Simulation summary

Task: estimate the DFT (r2SCAN) result for monoclinic MoN3Nb2 (C2/m).
Answer: volume 10.7 Å³ per atom